DFT results

When WTeO6 [R-3] is calculated with DFT-PBEsol (remark: doubtful), the shortest distance between tungsten and a neighbouring atom is 1.901 Å.

We ran DFT-r2SCAN on WO3 (tungstic oxide) [P4/nmm] (remark: doubtful) and found that its shortest distance between tungsten and a neighbouring atom is 1.739 Å.